First-principles data

We ran PET-OMat-S (machine-learned potential) on CoIrSi2Y (space group I-4m2, no. 119) and found that its cell volume per atom is 15.7 Å³/atom.